PBEsol+SOC gives FeRh3Al2 [P4/mmm] a net magnetization of 0.69 μB per atom.